Within r²SCAN+rVV10, a parallel bilayer of MgCl2 on H-MoTe2 with its upper layer shifted 5/12 of the cell's long diagonal from AbA AbC stacking (sites lettered from the bottom, anions in capitals, strained to a common lattice, AbA BcA is at 1/3) (remark: not checked against measurements) is found to have a relative stacking energy (AbA BcA set to zero) of 6.52 meV per unit cell, an interlayer distance between facing atomic planes of 3.511 Å and a potential step (top vacuum minus bottom vacuum) of 153.3 mV.